Simulation summary

| Crystal | System | Method | Remark | Result |
|---|---|---|---|---|
| gas-phase dissociative electron attachment e⁻ + ReO2(NMe2) → ReO(NMe2)⁻ + O | - | PBE0-D3(BJ)//ωB97X-D3(BJ) | not checked against measurements | thermochemical threshold at 0 K 5.97 eV |
| bare Ru(0001) slab | reaction Hf(NMe2)4 → C8H23HfN4* + H* (by C-H scission; Hf(NMe2)4 = tetrakis(dimethylamido)hafnium) at a full inhibitor layer of trimethylamine (bound by NMe3 → C3H8N* + ½ H2; 3.2 per nm²), surface cell area 1.57 nm², p = 10 Pa | transition-state theory on optB88-vdW//r²SCAN+rVV10 | not checked against measurements; with estimated vibrations | Arrhenius Ea of the reaction from the adsorbed state at 250 °C 1.23 eV; log10 of the first-order rate constant for reaction of the adsorbed species, in s⁻¹, at 250 °C -3.2; log10 of the backward rate constant (s⁻¹) at 250 °C 8.0; log10 of the fraction of impinging molecules that react at 250 °C -14.2 |
| the aqueous cleavage of the Ge-H bond of GeH(SiH3)F-H (a cluster model of SiGe) by water | 3 further explicit waters, in pure water, associative path | PBE0-D3(BJ)/SMD//B3LYP-D4 | this method missed its lab check; no saddle was found, so a constrained structure stands in for it | Gibbs free energy of the first transition state (Ge-O bond formation) relative to the separated reactants at 25 °C 24.8 kJ mol⁻¹ |
| InGaZnO4 (amorphous, low density, 5.24 g/cm³) | Ga atom (bonded to 4 O at 1.82 to 1.89 Å), undefected host, quenched structure no. 5 | HSE06 on r²SCAN geometries | such values missed their lab check; a learned potential made the glass | quadrupole interaction constant C_Q of the ⁷¹Ga nucleus 11.2 MHz |